{"formula": "bixbyite In2O3", "sg": "Ia-3", "case": "Ru on In's site, S6-symmetric In site, charge +2, 3 unpaired electrons, no free-carrier scattering, 1e20 defects/cm³", "xc": "PBEsol (partly with r2SCAN force constants) + T-matrix and Boltzmann transport", "remark": "the same calculation in r2SCAN missed its lab check on dopants that give free carriers; the defect's scattering is probably a little low; leaves out scattering by the defect's spin or reorientation; the change in the bonds probably reaches beyond the atoms calculated", "average rate of phonon scattering by defects at 0.5 THz from bond-stiffness changes alone [ns⁻¹]": 0.020, "average rate of phonon scattering by defects at 1 THz from bond-stiffness changes alone [ns⁻¹]": 0.30, "average rate of phonon scattering by defects at 1.5 THz from bond-stiffness changes alone [ns⁻¹]": 1.5, "average rate of phonon scattering by defects at 2 THz from bond-stiffness changes alone [ns⁻¹]": 6.4, "average rate of phonon scattering by defects at 3 THz from bond-stiffness changes alone [ns⁻¹]": 49, "average rate of phonon scattering by defects at 4 THz from bond-stiffness changes alone [ns⁻¹]": 64}
{"formula": "α-cristobalite SiO2(101) surface with 4.9 single silanol groups per nm²", "case": "Mg atom (bonded to 4 N, and to O of the surface) of intact adsorbed bis(N,N'-diisopropylacetamidinato)magnesium, coverage 0.61 per nm²", "xc": "HSE06 ΔSCF on r2SCAN+rVV10 geometries", "remark": "not checked against measurements; at best metastable, as a reacted form is lower", "core-level Mg 2p3/2 binding-energy shift (relative to Mg bonded to 4 N in gaseous Mg(iPr-amd)2) [eV]": 0.95}
{"formula": "bare Al(111)", "case": "surface Al atom (bonded to 3 Al, and to 5 C and Pt of the adsorbate; 2.3 Å above the adsorbate-free surface's top heavy atom) beside reacted Pt(MeCp)Me3 (split into C3H9Pt (on Al) and C6H7 (on Al)), coverage 0.91 per nm²", "xc": "r2SCAN ΔSCF on r2SCAN+rVV10 geometries", "remark": "its lab check passed, but had no case like this; other products may be lower", "Al 2p3/2 binding energy (referenced to the Fermi level, calibrated to one measured line) [eV]": 73.56, "Al 2p3/2 binding energy shift relative to the substrate peak [eV]": 0.91, "Al 2p3/2 core-level shift excluding final-state screening, relative to the same line of the substrate [eV]": 0.76, "relaxation contribution to the Al 2p3/2 chemical shift with respect to the substrate peak [eV]": 0.15}
{"formula": "H-terminated Ge(100)-(2×1), one H per dimer atom, after substituting F for 1.6 H per nm²", "case": "removal of one surface atom as GeF(g), 1.28 nm² cell", "xc": "HSE06//r2SCAN+rVV10", "remark": "not checked against measurements; an upper bound", "minimum removal energy over the sites sampled, any ligands coming from the surface [eV]": 4.83}
{"formula": "gaseous IrF6", "case": "name: iridium hexafluoride", "xc": "G0W0@ωB97X-D3(BJ)//ωB97X-D3(BJ)", "remark": "not checked against measurements", "BE of occupied level 1 (levels counted from the highest, degeneracies grouped) [eV]": 13.8, "BE of occupied level 2 (levels counted from the highest, degeneracies grouped) [eV]": 15.0, "BE of occupied level 3 (levels counted from the highest, degeneracies grouped) [eV]": 15.8, "BE of occupied level 4 (levels counted from the highest, degeneracies grouped) [eV]": 16.5, "BE of occupied level 5 (levels counted from the highest, degeneracies grouped) [eV]": 17.1, "BE of occupied level 6 (levels counted from the highest, degeneracies grouped) [eV]": 17.5}
{"formula": "amorphous 1:1:4 indium-gallium-zinc oxide", "case": "Zn atom (bonded to 4 O at 1.95 to 2.05 Å) (the 3rd highest in coupling of 3 such), defect-free, quenched sample 5", "xc": "r2SCAN with semicore states", "remark": "such values missed their lab check; a learned potential made the glass", "zinc-67 quadrupolar coupling C_Q [MHz]": -16.1}
{"formula": "zinc-doped InAlP2 (P-4m2) containing 6.8×10²⁰ cm⁻³ of substitutional Zn_In (6.25% of that sublattice)", "case": "ordered alloy, periodic array of neutral dopants, at the undoped r2SCAN lattice, no spin-orbit coupling", "xc": "LAK on r2SCAN geometries", "remark": "not checked against measurements", "number of free holes contributed by each dopant atom": 1}
{"formula": "wurtzite CdS", "sg": "#186", "case": "point defect Gd_Cd", "xc": "HSE06 + a hydrogenic model with r2SCAN's band mass", "remark": "this method missed its lab check; 4f levels left out", "ε(+/0) − Ev [eV]": 2.20, "Ec − ε(+/0) [eV]": 0.03}